* Ta3Cr2Mn (Cmmm, #65): RPA@r²SCAN energy relative to the composition-weighted average of Cr5Mn and Ta5Mn in their Cmmm forms -108.6 meV atom⁻¹